Formula  Space group  Case  Method  Remark  G0W0-corrected r2SCAN minimum direct band gap [eV]  r2SCAN-based G0W0 direct–fundamental gap difference [eV]  experiment
thortveitite-type cadmium pyroarsenate  -  start: r²SCAN  G₀W₀@r2SCAN  -  4.95  0.48  -
chalcopyrite ZGP  I-42d  start: r²SCAN  G₀W₀@r2SCAN  -  2.08  0.11  smallest direct gap = 2.37 eV (chalcopyrite, 298 K)
Na2Ti6O13 (sodium hexatitanate)  C2/m  start: r²SCAN  G₀W₀@r2SCAN  -  4.96  0.00  band gap = 3.5 eV (powder)
Ag2ZnGeTe4  I-4  start: r²SCAN  G₀W₀@r2SCAN  -  0.85  0.00  -
CsDyS2  P63/mmc  -  G₀W₀@r2SCAN  4f levels left out  4.52  0.64  -
thortveitite-type indium disilicate  -  start: r²SCAN  G₀W₀@r2SCAN  -  5.77  0.07  -
RbAgNb4P2S20  P1  start: r²SCAN  G₀W₀@r2SCAN  -  2.78  0.10  -
RbScO2  P63/mmc  -  G₀W₀@r2SCAN  -  6.45  0.47  -